Calculated properties

Compound	Symmetry	System	Method	Remark	Surface formation energy with respect to the bulk and H2 molecules [J m⁻²]
c-silicon(1 1 1)	-	slab thickness 9.4 Å, H-passivated	LDA	doubtful: it includes the strain energy of another functional's geometry	0.103
alpha-germanium(1 1 1)	-	slab thickness 9.8 Å, H-passivated	PBEsol	-	0.311
ordered Si0.5Ge0.5(11-20)	R-3m	slab thickness 4.0 Å, H-passivated	SevenNet-0 (machine-learned potential)	-	0.071
3C-SiC	F-43m	(110) surface, 6.2 Å film, hydrogen-capped	SevenNet-0 (machine-learned potential)	-	-0.185
carbon (C)	Fd-3m	(1 1 0) surface, slab thickness 7.5 Å, H-passivated	PBEsol	-	-0.818
SnSi2Ge3(11-20)	P3m1	slab thickness 6.1 Å, H-passivated	r2SCAN	-	0.208
zinc-blende Sn0.5Ge0.5(1 1 0)	-	slab thickness 11.0 Å, H-passivated	PBEsol	doubtful: it includes the strain energy of another functional's geometry	0.324
ordered Si0.5Ge0.25Sn0.25(11-20)	R3m	slab thickness 4.1 Å, H-passivated	PBEsol	-	0.224
hexagonal diamond tin(0001)	-	slab thickness 7.6 Å, H-passivated	PET-OMAD-S (machine-learned potential)	-	0.409
ordered Sn0.5Ge0.25Si0.25(11-20)	R3m	slab thickness 6.4 Å, H-passivated	PBEsol	-	0.179
Sn2SiGe3(11-20)	P3m1	slab thickness 8.4 Å, H-passivated	PET-OMat-S (machine-learned potential)	-	0.205
SnGe3	P-3m1	(10-10) surface, 14.4 Å film, hydrogen-capped	PET-OMat-S (machine-learned potential)	-	0.225